DFT results

Task: estimate the r2SCAN+rVV10 result for a free-standing (001) slab of polar orthorhombic (Pca21) HfO2 with 6 cation layers (polar axis [001], (1×2) surface cell of 52 Å² with 3 × (F⁻ adsorbed on the P+ surface, F substituted for O on the P− surface)) (remark: not checked against measurements; it may have no barrier to the lower form; only metastable).
Answer: relaxation of the metal-layer spacing d_2,3 compared with the bulk crystal (first layer on the positive side of the polarization) 0.3 %, relaxation of the metal-layer spacing d_4,5 compared with the bulk crystal (first layer on the positive side of the polarization) 0.7 % and relaxation of the metal-layer spacing d_5,6 compared with the bulk crystal (first layer on the positive side of the polarization) 0.3 %